Computed values

Within PET-OMat-S+D3(BJ) (machine-learned potential), tetragonal NaBeAs in #129 is found to have a GH of 34.58 GPa, a Hill-averaged Young's modulus of 84.66 GPa, a total energy with respect to the P63/mmc structure of -13.09 meV atom⁻¹, a VRH Poisson's ratio of 0.224, a vL (polycrystal) of 5.203 km s⁻¹ and a speed of sound (shear waves, polycrystal) of 3.103 km s⁻¹. monoclinic RbKAuBi in #11 was studied in PET-OMAD-S (machine-learned potential), where its GH equals 6.89 GPa, its Hill-averaged Young's modulus equals 17.92 GPa, its VRH Poisson's ratio equals 0.301, its vL (polycrystal) equals 1.991 km s⁻¹, its speed of sound (shear waves, polycrystal) equals 1.062 km s⁻¹ and its Debye temperature (elastic) equals 106.9 K.